Crystal	Space group	Method	Result
B7H36P7Si6	C2	DFT (r2SCAN)	crystal density 0.30 g/cm^3; formation energy with respect to competing phases 34 meV atom⁻¹; cohesive energy Ec 3.30 eV atom⁻¹
In3LaO6	Cmcm	DFT (r2SCAN)	crystal density 6.97 g/cm^3; formation energy with respect to competing phases 81 meV atom⁻¹; cohesive energy Ec 5.06 eV atom⁻¹
Bi2S6SnZr	P2_1/m	r2SCAN+rVV10	magnetization M 0.00 Bohr magnetons per atom
As4Fe2Ni2Pd	P2_1/m	r2SCAN+rVV10	mean atomic volume 14.3 Å³ per atom